Simulation summary

With SevenNet-0 (machine-learned potential), we obtain for triclinic Sc2InGaO6 (space group P1, #1) (P1 ordering, 57% unlike pairs) a formation energy of -2.58 eV per atom.

With DFT (PBEsol), we obtain for SrMg2CO (space group P3m1) (-0.8% biaxial strain in the (10-10) plane) (remark: without LO-TO splitting) a highest-frequency Γ mode without LO–TO splitting of 507 cm⁻¹.

As measured, unstrained SiC (27R, R3m) has a = 3.08, c = 68 Å. As measured, unstrained SiC (phase not stated) has a density of 3.16 g/cm³. Calculations on 24R-silicon carbide (ε_[1-100] = +2.4%, uniaxial) with DFT (PBE) yield a lattice parameter a of 3.148 Å, a length of lattice vector c of 60.61 Å, a ρ of 3.117 g cm⁻³, a ⟨dNN⟩ of 1.900 Å, a shortest bond length from Si to its first coordination sphere of 1.899 Å and a distance from silicon to the furthest atom in its first coordination sphere of 1.924 Å.

With DFT (r2SCAN), we obtain for monoclinic W3Mo5 (space group C2, #5) (ε_biax = +1.2% in the (001) plane) a DOS within ~0.2 eV of EF of 0.516 states/eV per atom and an avg. in-plane stress (+ = tension) of 5.501 GPa.

Calculations on rhombohedral PbCdSnTe4 (space group R3m, #160) with rev-vdW-DF2 yield a DOS within ~0.2 eV of EF of 0.599 states/eV per atom.

With PET-MAD-S 1.6+D3(BJ) (machine-learned potential), we obtain for α2-Ti3Ga (ε_[11-20] = +0.75%, uniaxial) a lowest zone-center optical phonon frequency (negative if imaginary) of 135.9 cm⁻¹.

Calculations on trigonal AuGaS2 (space group P-3m1, #164) with r2SCAN+SOC yield a DOS within ~0.2 eV of EF of 0.230 states/eV per atom and a ⟨vF⟩ of 3.549 10⁵ m/s.

Calculations on InGaSTe (space group Pmn21) (-3% uniaxial strain along [100]) with HSE06@PBE (remark: doubtful) yield a theoretical direct gap Eg,dir of 1.906 eV.

Calculations on tetragonal K2ZrMoO6 (space group P4/mmm, #123) (external pressure of 6 GPa) with SCAN yield a DOS within ~0.2 eV of EF of 0.107 states/eV per atom.

Calculations on Pb2ZrSnO6 (space group P4mm) (on the lattice of Pb2TiSnO6) with DFT (PBEsol) yield a ⟨dNN⟩ of 2.100 Å and an average nearest-neighbor distance at the 6-coordinate Zr site of 2.037 Å.

Calculations on W3MoO12 (space group I4mm) (-1.6% uniaxial strain along [110]) with DFT (r2SCAN) yield a lattice parameter a of 7.481 Å, a length of lattice vector c of 7.997 Å, a ρ of 6.231 g cm⁻³, a ⟨dNN⟩ of 1.816 Å, a shortest bond length from Mo to its first coordination sphere of 1.719 Å and a distance from molybdenum to the furthest atom in its first coordination sphere of 1.889 Å.

Calculations on rhombohedral Mn2Ni4MgGa (space group R-3m, #166) with MACE-MPA-0 (machine-learned potential) yield an elastic stiffness constant C44 of 41.89 GPa, a Poisson's ratio νH in the Hill approximation of 0.358, a polycrystalline longitudinal sound velocity of 5.228 km/s, a transverse sound velocity vt of the polycrystalline aggregate of 2.458 km/s and a θD from the mean sound velocity of 353.2 K.

Calculations on CaZn2Cu3 (space group Cmmm) with DFT (r2SCAN) yield a distance from calcium to the furthest atom in its first coordination sphere of 3.316 Å.

In the lab, PbTe (Fm-3m) shows a shear modulus of 22.6 GPa, a Young's modulus of 56.9 GPa, a Poisson's ratio of 0.28 (300 K, ultrasonic pulse-echo), a longitudinal speed of sound of 2807 m/s and a transverse speed of sound of 1600 m/s (NaCl type). With DFT (PBEsol), we obtain for rock-salt lead telluride (space group Fm-3m, #225) a Hill-averaged shear modulus GH of 27.31 GPa, a Young's modulus (Voigt–Reuss–Hill average) of 68.13 GPa, a Poisson's ratio νH in the Hill approximation of 0.248, a polycrystalline longitudinal sound velocity of 3.128 km/s and a transverse sound velocity vt of the polycrystalline aggregate of 1.812 km/s.

With PET-MAD-S 1.6 (machine-learned potential), we obtain for xenotime yttrium phosphate (sheared by +6.75% between the [100] and [001] axes) an E_strained − E_unstrained of 12.98 meV per atom and a shearing stress of 5.125 GPa.

Calculations on tetragonal SnSiO4 (space group P-421m, #113) with SevenNet-0 (machine-learned potential) yield a formation energy of -2.05 eV per atom.

Experimentally, Cr (Im-3m) has a bulk modulus of 160.1 GPa (293 K). With rev-vdW-DF2, we obtain for cubic chromium (Cr) (space group Im-3m, #229) (remark: doubtful) a bulk elastic modulus of 275 GPa.

With SevenNet-l3i5 (machine-learned potential), we obtain for TaNbP2 (space group Pmma) a lowest zone-center optical phonon frequency (negative if imaginary) of -84.73 cm⁻¹.

With EAM (force field), we obtain for tetragonal FePt2Ni (space group P4/mmm, #123) (sheared by +2.25% between the [100] and [001] axes) an E_strained − E_unstrained of 1.754 meV per atom and a shearing stress of 1.965 GPa.

As measured, unstrained KMnF3 (perovskite, Pm-3m) has an ordered moment of 5.1 μB (for Mn, neutron diffraction). With BLYP, we obtain for cubic perovskite potassium manganese fluoride (space group Pm-3m, #221) (ε_biax = +2% in the (001) plane) a largest on-site spin moment of 4.477 Bohr magnetons.

Calculations on orthorhombic GaInAsSb (space group Pmm2, #25) with DFT (PBEsol) yield a lattice parameter a of 4.286 Å, a cell length b of 4.323 Å, a length of lattice vector c of 6.131 Å, a ρ of 5.573 g cm⁻³ and a ⟨dNN⟩ of 2.582 Å.

With HSE06@PBE, we obtain for trigonal MgZnTe2 (space group P3m1, #156) a theoretical direct gap Eg,dir of 2.304 eV.

With DFT (PBE), we obtain for orthorhombic HfZrVN3 (space group Imm2, #44) (+2% biaxial strain in (001), no Poisson relaxation) a net spin moment of 0.28 μB per atom.

With GFN1-xTB (tight binding), we obtain for monoclinic NbTi3O8 (space group C2/m, #12) (ε_biax = +2.4% in the (100) plane) an E_strained − E_unstrained of 8.018 meV per atom and an avg. in-plane stress (+ = tension) of 5.460 GPa.

With DFT (PBE), we obtain for monoclinic tricalcium tungstate (Ca3WO6) (space group P21/c, #14) (+1.6% biaxial strain in (001), no Poisson relaxation) an effective mass of electrons of 1.14 m₀.

Calculations on InSn5 (space group F222) (-1% biaxial strain in the (001) plane) with PET-OMat-S (machine-learned potential) yield a mean atomic volume of 27.8 Å^3/atom.

With DFT (PBEsol), we obtain for rhombohedral C3Si5 (space group R3m, #160) (remark: doubtful: it includes the strain energy of another functional's geometry) a formation energy of 0.14 eV per atom.

With DFT (PBE), we obtain for orthorhombic NbRu3O8 (space group Cmmm, #65) (external pressure of 2 GPa) a mean atomic volume of 10.9 Å^3/atom.

With DFT (PBE), we obtain for orthorhombic gadolinium scandate (GdScO3) (space group Pnma, #62) (ε_biax = -0.5% in the (001) plane) a net spin moment of 1.40 μB per atom.

With DFT (PBE), we obtain for ScBi (space group Fm-3m) (on the lattice of ScSb) an elastic stiffness constant C44 of 20.70 GPa, a Poisson's ratio νH in the Hill approximation of 0.300, a polycrystalline longitudinal sound velocity of 3.922 km/s, a transverse sound velocity vt of the polycrystalline aggregate of 2.095 km/s and a θD from the mean sound velocity of 236.6 K.

Calculations on monoclinic Ge3Si3N8 (space group C2, #5) (+2.4% uniaxial deformation along [001], cell otherwise fixed) with DFT (PBE) yield an effective mass of electrons of 0.35 m₀.

With DFT (PBE), we obtain for hexagonal Lu2Co12Ge7 (space group P-6, #174) a mean atomic volume of 13.3 Å^3/atom.